Within SOGGA, trirutile Bi2MgO6 is found to have a calculated electronic band gap of 0.18 eV. When Bi2MgO6 (P42/mnm) is measured, the optical gap is 1.8 eV (diffuse reflectance).
Within AM05, ordered In0.75Al0.25Sb0.375As0.625 [R3m] (at 1 GPa) is found to have a calculated electronic band gap of 0.00 eV.
C9H7N5 [P-1] (at 4.5 GPa) was studied in DD-r2SCANH, where its calculated electronic band gap equals 5.70 eV.
CuPt4Mn3 [P4/mmm] was studied in LDA (remark: not the ground state), where its calculated electronic band gap equals 0.00 eV.
Within LDA, HfNi2Ge2 [I4/mmm] is found to have a calculated electronic band gap of 0.00 eV.
Within HSE06, Al4Cr [I4/m] (spins alternating (110) planes) is found to have a calculated electronic band gap of 0.00 eV.
Within HSE06, Ag2TiSe3 [Cmc21] is found to have a calculated electronic band gap of 0.93 eV.
Ga4NP2As [Cm] was studied in PBEsol+D3, where its calculated electronic band gap equals 0.00 eV.
Within HSE06, PdWV6 [Fmmm] is found to have a calculated electronic band gap of 0.00 eV.
Mn4N [Pm-3m] (-1.6% uniaxial strain along [111]) was studied in HSE06, where its calculated electronic band gap equals 0.00 eV.
Ga2BeTe4 [I-4] (+1% biaxial strain in the (001) plane) was studied in RS-DDH, where its calculated electronic band gap equals 1.55 eV.
Within HSE06, PbCs2Te2 [Ibam] (+2.4% biaxial strain in the (001) plane, other dimensions held) is found to have a calculated electronic band gap of 2.08 eV.